YAG (Y3Al5O12) (Ia-3d); r2SCAN; surface energy γ of the (001) face with its energetically favored termination 1.569 J m⁻²
As2BaGeO8 (#12), face: (0 0 1); r2SCAN; surface energy γ of the (001) face with its energetically favored termination 0.79 J m⁻²
zinc-blende magnesium selenide; r2SCAN+rVV10; surface energy γ of the (001) face with its energetically favored termination 0.951 J m⁻²
In2SbTe (#123), face: (0 0 1); r2SCAN+rVV10; surface energy γ of the (001) face with its energetically favored termination 0.39 J m⁻²; (001) work function for the energetically most favorable termination 4.48 eV
Pt2SnTb (#194), face: (0 0 1); r2SCAN; surface energy γ of the (001) face with its energetically favored termination 1.07 J m⁻²; (001) work function for the energetically most favorable termination 4.60 eV
Y3Ga5O12 (Ia-3d), face: (0 0 1); PBEsol; surface energy γ of the (001) face with its energetically favored termination 1.342 J m⁻²
C3In2N6 (#167), face: (0 0 1); r2SCAN; surface energy γ of the (001) face with its energetically favored termination 1.02 J m⁻²
As4SiSr4 (#218); r2SCAN+rVV10; surface energy γ of the (001) face with its energetically favored termination 0.68 J m⁻²
CaY4Zn5 (#123), face: (0 0 1); r2SCAN; surface energy γ of the (001) face with its energetically favored termination 0.51 J m⁻²; (001) work function for the energetically most favorable termination 3.10 eV
La3Ni3Zn (#63), face: (0 0 1); r2SCAN; surface energy γ of the (001) face with its energetically favored termination 0.80 J m⁻²
HfO4Pb (#88); r2SCAN+rVV10; surface energy γ of the (001) face with its energetically favored termination 1.212 J m⁻²
Ruddlesden-Popper O4Sr2Zr; r2SCAN+rVV10; surface energy γ of the (001) face with its energetically favored termination 1.085 J m⁻²
AgLaOSe (#129); r2SCAN+rVV10; surface energy γ of the (001) face with its energetically favored termination 0.847 J m⁻²
PtSnTe (P213); r2SCAN+rVV10; surface energy γ of the (001) face with its energetically favored termination 0.653 J m⁻²
Cs2O12Te3Zr (#166), face: (0 0 1); r2SCAN+rVV10; surface energy γ of the (001) face with its energetically favored termination 1.09 J m⁻²
AgBaFTe (#129); r2SCAN+rVV10; surface energy γ of the (001) face with its energetically favored termination 0.66 J m⁻²